DFT results

formula, case, functional, remark, result
amorphous InGaZnO_x (In/Ga/Zn molar ratio 4/1/1), "In atom (bonded to 6 O at 2.15 to 2.26 Å), pristine, quenched model 2", HSE06 on r2SCAN geometries, "such values missed their lab check, which had only other elements; a learned potential made the glass", quadrupole coupling C_Q of ¹¹⁵In 210 MHz
a Si dangling bond (backed by two Si and one Ge) near the interface of HfO2/SiO2 on Si0.5Ge0.5(001) strained to Si, "0.6 Å into the Si0.5Ge0.5 from interface 4, the lower (001) face of Si0.5Ge0.5 against SiO2", HSE06, one site in one model; this method failed its lab check on Si and SiC, transition level above valence band of Si0.5Ge0.5 (0/-1) 0.29 eV